Simulation summary

Compound; Symmetry; Case; Theory; Calculated band gap [eV]; experiment
Ta6Ru7; R-3m; -; BEEF-vdW; 0.00; -
Ag2SrGeSi(100) surface; No. 107; 4.4 Å thick; HISS; 0.00; -
chromium diphosphide (CrP2); -; film, in (100) orientation,, approximately 7 Å thick, with W on the outermost Cr sites; PBEsol+SOC; 0.00; -
PtHgCl6; No. 12; nanosheet, 2-layer; HISS; 3.18; -
Ca2VO4; -; (010) film, about 14 Å thick (on the ordered crystal's own axes), with Mg for the outermost Ca; HSE06 hybrid DFT; 3.17; -
L21 AlPd2Ti(110) surface; -; 10.9 Å thick; r2SCAN meta-GGA; 0.00; -
Al2Ga2In2AsSb5; No. 1; -; HLE17; 0.27; -
alpha-polonium(111) surface; -; 11.4 Å thick; SOGGA; 0.00; bulk Po (Pm-3m): band gap 0 eV (metallic, no gap)